{"compound": "monoclinic Rb₄NaGeO₃(NH)(NH₂)", "space_group": "C2/c", "method": "G₀W₀@r²SCAN", "calculated difference between the direct and fundamental G0W0 band gaps without excitonic effects [eV]": 0.02}
{"compound": "trigonal Mg₃Si₄(BF₄)₆F₁₆", "space_group": "P3̄", "method": "G₀W₀@r²SCAN", "calculated difference between the direct and fundamental G0W0 band gaps without excitonic effects [eV]": 0.03}